Computed values

- CuAlSSe [R3m]: HSE06+D4 calculated bandgap 1.17 eV
- monoclinic TiSiN2O [Cm]: PBE0 calculated bandgap 4.20 eV
- rhombohedral RbNaO8Cl2 [R3m]: PBE0@PBE calculated bandgap 7.11 eV
- tetragonal HfZrGe2O8 [P422], (001) plane strained biaxially by -2.4%: HSE06@PBE calculated bandgap 5.75 eV
- monoclinic La2Mn3Ir3Ge4 [P2/m], (001) plane strained biaxially by -0.75%: r2SCAN calculated bandgap 0.00 eV
- monoclinic Cu2InAlO4 [P2/m]: r2SCAN+rVV10 calculated bandgap 1.39 eV
- monoclinic Ba3SrO2I4 [Cm], uniaxially strained by -3.6% along [010], zero transverse strain: HSE06@PBE calculated bandgap 4.25 eV
- orthorhombic KLaSn2O6 [Amm2], (010) plane strained biaxially by +1%: HSE06@PBE calculated bandgap 2.55 eV
- cubic GeSiO4 [F-43m]: HSE06 calculated bandgap 6.23 eV
- tetragonal TaMoCo6 [P4/mmm]: PBEsol calculated bandgap 0.00 eV
- rhombohedral YSc2InN4 [R3m]: PBEsol calculated bandgap 0.68 eV
- trigonal GaAlN2 [P3m1], (0001) plane strained biaxially by -1%: WC calculated bandgap 2.55 eV
- polar orthorhombic zirconium(IV) oxide, P = 7.5 GPa: LDA (VWN) calculated bandgap 3.89 eV [experiment: ZrO2 (phase not stated) at ambient pressure: band gap = 5.8 eV]
- Ge4S2TeSe [Pm]: HSEsol calculated bandgap 1.15 eV
- HgS [P63mc], +2.25% biaxial strain in the (0001) plane: r2SCAN calculated bandgap 0.00 eV [experiment: unstrained HgS (red HgS, P3121): band gap = 2.1 eV]
- BeY3PS4 [P-43m]: PBE0@PBE calculated bandgap 3.32 eV
- trigonal ScGaN2 [P3m1], cell parameters taken from ScAlN2: GW (G0W0@PBE) calculated bandgap 3.27 eV
- trigonal B3AlN2P2 [P3m1]: HSE06 calculated bandgap 1.46 eV
- rhombohedral Cd2SSe [R3m], (0001) plane strained biaxially by +1.5%: PBEsol calculated bandgap 0.61 eV
- tetragonal Li2SrGeS4 [I-42m], (001) plane strained biaxially by +1.6%: PBE0@PBE calculated bandgap 3.87 eV [experiment: unstrained Li2SrGeS4 (tetragonal, I-42m): band gap = 3.75 eV]
- hexagonal Be2TaVC2 [P-6m2], (10-10) plane strained biaxially by -0.75%: PBE calculated bandgap 0.00 eV
- tetragonal ZrTiS4 [P-4m2]: PBE0 (remark: doubtful: the k-points may have missed a band edge, or a crossing of bands) calculated bandgap 1.82 eV
- YbGePCl [R3m], -0.8% biaxial strain in the (0001) plane: rev-vdW-DF2 (remark: 4f levels left out) calculated bandgap 1.18 eV
- lanthanum tritelluride, free-standing 2D crystal, biaxially strained in plane by -0.5%: PBE calculated bandgap 0.00 eV
- tantalum(IV) oxide, free-standing 2D crystal: PBE calculated bandgap 0.00 eV
- TaO2F [P4/mmm]: PBE0@PBE calculated bandgap 4.12 eV [experiment: TaO2F (Pm-3m): optical gap = 4.1 eV (powder, diffuse reflectance)]
- trigonal InY2AlN4 [P3m1], (0001) plane strained biaxially by -0.5%: LDA calculated bandgap 1.28 eV
- monoclinic ScAlN2 [C2/m], (010) plane strained biaxially by -1.6%: B3LYP calculated bandgap 2.29 eV
- tetragonal CdHg3Br8 [P-42m], (001) plane strained biaxially by +2%: PBE0@PBE calculated bandgap 3.28 eV
- SiGe5N8 [Pm], +1.5% uniaxial strain along [001]: HSE06@PBE calculated bandgap 3.94 eV
- rhombohedral GeNbCSn [R3m]: rev-vdW-DF2 calculated bandgap 0.00 eV
- hexagonal Ni4InBi [P-6m2]: WC calculated bandgap 0.00 eV